First-principles data

| formula | space group | functional | elastic constant C33 [GPa] | elastic constant C44 [GPa] | highest zone-centre vibration of the computed cell [cm⁻¹] | Poisson's ratio (Hill average) | longitudinal speed of sound in a polycrystal [km/s] | transverse speed of sound in a polycrystal [km/s] |
|---|---|---|---|---|---|---|---|---|
| tetragonal Pt4La | I4/mmm, no. 139 | PBEsol | 208.6 | 23.12 | 198.6 | 0.430 | 3.519 | 1.235 |